Computed values

YLu2Au5 (space group Amm2); PET-OMAD-S (machine-learned potential); Debye temperature from elastic constants 204.7 K
orthorhombic In₄PAsSb₂ (space group Amm2); r²SCAN; incompressibility 51 GPa
rhombohedral Hf₂WAl₃ (space group R3̄m), Sn on the Al site, site fraction 1/12; HISS+SOC; density of electronic states g(E) within roughly 0.4 eV on either side of the Fermi level 0.389 states/eV per atom
cubic NbSi (space group P2₁3), (001) surface plane, t_film = 10.0 Å; TM; calculated energy band gap 0.00 eV
monoclinic WTaAs₃ (space group C2/m), (100) surface plane, t_film = 16.6 Å; HSE06; calculated energy band gap 0.00 eV
tetragonal Zr₂TiGe₂ (space group P4/mbm), neutral Ti vacancy, 30-atom supercell; HSE06; density of electronic states g(E) within roughly 0.4 eV on either side of the Fermi level 0.571 states/eV per atom
Mg2Cd4Y3Ag3 (space group Imm2); PBEsol; atomic volume 20.9 Å^3/atom
Hf2Pd3In (space group P-3m1), (10-10) surface, 4.0 Å film; HSE06; WF 3.92 eV
tetragonal cadmium monoxide (space group I4/m), neutral O vacancy, supercell of 24 atoms, under cadmium-rich conditions; PET-OMat-S (machine-learned potential); formation energy E_f 0.58 eV
orthorhombic Ti₅Al (space group Cmmm); rSCAN; calculated energy band gap 0.00 eV
orthorhombic Sr₃AsSb (space group Pmmn), (100) surface plane, t_film = 4.7 Å; HSEsol; calculated energy band gap 0.49 eV
rhombohedral BaMnS₂O₈ (space group R3̄), neutral Cu interstitial defect, 36-atom supercell; HSEsol; calculated largest gap near E_F 2.927 eV; calculated HOMO-LUMO gap 1.525 eV; total spin moment per cell 14 Bohr magnetons; maximum local spin moment 4.451 Bohr magnetons
rhombohedral potassium trifluorostannate(II) (space group R3̄); HISS; calculated minimum direct band gap 5.599 eV
Pd2NiTe6 (space group C2/m); r²SCAN; unit cell dimension a 11.79 Å; b 3.996 Å; cell length c 11.59 Å; calculated density 7.152 g/cm^3; ⟨d_NN⟩ 2.622 Å; conventional-cell β 118.2 °
orthorhombic dimagnesium tricarbide (space group Pnnm), Br on the Mg site, site fraction 1/16; HSE06; calculated largest gap near E_F 1.232 eV; calculated HOMO-LUMO gap 0.683 eV; total spin moment per cell 1 Bohr magnetons; maximum local spin moment 0.156 Bohr magnetons
In3Ga2Te5 (space group C2/m), Sb substituting for In (site 1 of 2), 16.7% Sb; HSE06; density of electronic states g(E) within roughly 0.4 eV on either side of the Fermi level 0.346 states/eV per atom